DFT results

| Crystal | Symmetry | System | Method | Remark | Result |
|---|---|---|---|---|---|
| Sr2TiMnO6 | P4/mmm | - | WC | not the ground state | maximum spin magnetic moment on a single atom 2.607 μ_B |
| rhombohedral ordered AlIn0.5Ga0.5O3 | R3 | - | AM05 | doubtful | harmonic mean of the directional hole effective masses 1.890 m_0 |
| rhombohedral SnAl2BaO6 | R32 | at 1.5 GPa | PBE | - | unit-cell parameter a 5.394 Å; length of lattice vector c 13.52 Å; mass density 5.934 g/cm^3; nearest-neighbor distance averaged over all atoms 2.013 Å; distance from tin to the closest atom in its first coordination shell 2.073 Å; maximum distance from Sn to its first-shell neighbors 2.073 Å |
| Ta3NbC4 | Cmmm | - | MACE-MPA-0 (machine-learned potential) | - | bulk elastic modulus 373 GPa |
| Ga2PN | P-4m2 | - | RPBE | - | volume per atom 16.4 Å3/atom |
| TiP-type ZrAs | P63/mmc | - | r²SCAN | doubtful: it includes the strain energy of another functional's geometry | ΔEf -1.35 eV/atom |
| tetragonal SnZrSr2O6 | P4mm | - | SevenNet-0 (machine-learned potential) | - | volume per atom 14.4 Å3/atom |
| FeBNP | P-6m2 | - | rev-vdW-DF2 | not the ground state | DOS near EF (about ±0.2 eV) 0.518 states/eV per atom; average band velocity magnitude at EF 3.449 10⁵ m/s; spin polarization ratio near the Fermi energy 20.73 %; maximum spin magnetic moment on a single atom 1.175 μ_B |
| tetragonal Ru2LaAs2 | I4/mmm | - | PBE | - | DOS near EF (about ±0.2 eV) 0.530 states/eV per atom; unscreened plasma energy averaged over polarisation directions 4.041 eV; in-plane Drude plasma frequency 3.159 eV; c-axis Drude plasma frequency 5.389 eV; orientationally averaged ρλ figure of merit 15.06 10⁻¹⁶ Ω m²; resistivity–mean free path product in the basal plane 23.63 10⁻¹⁶ Ω m² |
| monoclinic HfGe2Si3N8 | Cm | - | PBEsol | - | average electron effective mass 0.38 m_0 |
| Mo3TiS6Se2 | - | isolated sheet | PBEsol | - | work function 5.81 eV |
| orthorhombic Ga2InPAs2 | Imm2 | -2% biaxial strain in the (001) plane | rSCAN | - | harmonic mean of the directional hole effective masses 0.133 m_0 |
| monoclinic ordered Mg0.25Zn0.75O | Cm | -1.2% biaxial strain in the (100) plane | LDA | doubtful: it includes the strain energy of another functional's geometry | E_strain -1.566 meV/atom |
| trigonal B2NP | P3m1 | - | MACE-MPA-0 (machine-learned potential) | without LO-TO splitting | ω_max(Γ) 731 cm⁻¹ |
| cubic Zn23Eu6Sb | Fm-3m | - | PBE+U | - | volume per atom 20.1 Å3/atom |
| orthorhombic ordered Hf0.5Ti0.5Si | Pmmn | - | PBE | - | unit-cell parameter a 3.684 Å; lattice parameter b 7.541 Å; length of lattice vector c 4.718 Å; mass density 7.159 g/cm^3; nearest-neighbor distance averaged over all atoms 2.622 Å |